{"formula": "MnNi₃N", "sg": "Pm-3m", "case": "transition: Curie", "xc": "PBE linear response, Monte Carlo", "Curie temperature from linear-response exchange parameters [K]": 124}
{"formula": "Fe₃Si", "sg": "Pm-3m", "case": "transition: Curie", "xc": "PBE linear response, Monte Carlo", "Curie temperature from linear-response exchange parameters [K]": 779, "lab value": "Fe3Si (Cu2MnAl type, Fm-3m): Curie temperature 808 K"}
{"formula": "D03 FeCo₃", "case": "transition: Curie", "xc": "r2SCAN linear response, Monte Carlo", "Curie temperature from linear-response exchange parameters [K]": 2216}
{"formula": "VMnNi₂Sb₂", "sg": "P-4m2", "case": "transition: Curie", "xc": "PBE linear response, Monte Carlo", "Curie temperature from linear-response exchange parameters [K]": 627}
{"formula": "LaMnO₃", "sg": "P2₁/c", "case": "transition: Curie", "xc": "r2SCAN+U linear response, Monte Carlo", "Curie temperature from linear-response exchange parameters [K]": 537, "lab value": "LaMnO3 (rhombohedral, R-3c): Curie temperature 140 K"}
{"formula": "Fe₃Cr₅S₁₂", "sg": "P1", "case": "transition: Curie", "xc": "r2SCAN linear response, Monte Carlo", "Curie temperature from linear-response exchange parameters [K]": 289}
{"formula": "Fe7Ni", "sg": "Im-3m", "case": "transition: Curie", "xc": "PBE linear response, Monte Carlo", "Curie temperature from linear-response exchange parameters [K]": 889}
{"formula": "FeIrGe", "sg": "F-43m", "case": "transition: Curie", "xc": "PBE linear response, Monte Carlo", "Curie temperature from linear-response exchange parameters [K]": 731}